Calculated properties

crystal; case; theory; remark; V_built-in (top-electrode minus bottom-electrode electron barrier, zero electric displacement) [V]
a shorted capacitor of polar (Pca21) HfO2 (111) between Ru(0001) electrodes; 6 cation planes thick, hcp Ru strained to fit the film, abrupt single-domain model, polarization counted from cubic fluorite, with 1/2 N added for each outermost cation at its top interface; RPBE on r²SCAN+rVV10 geometries; "not checked against measurements; such voltages were far off in lab checks, mostly with the wrong sign"; 0.23
polar o-phase (Pca21) Hf0.5Zr0.5O2(001) with RuAl(110) top and bottom contacts shorted together; 8 cation planes thick, ordered alloy, CsCl-type RuAl strained to fit the film, abrupt single-domain model, polarization counted from cubic fluorite, with 1/2 O removed for each outermost cation at its top interface; PBEsol on r²SCAN+rVV10 geometries; "not checked against measurements; such voltages were far off in lab checks, mostly with the wrong sign"; -0.19